Computed values

Task: estimate the RPBE result for a single Mo adatom on Co(0001) with Sb in a quarter of its top layer (remark: the added element's arrangement is assumed).
Answer: shortest adatom–Co bond length at the saddle point of the hop with the lowest activation energy 2.14 Å, saddle-point height over the outermost atom of the clean surface, lowest-energy hopping path 0.78 Å, Bader partial charge at the lowest-barrier hop's transition state 0.37 e and size of the adatom's Hirshfeld spin moment at the activated state of the easiest hop 0.82 μ_B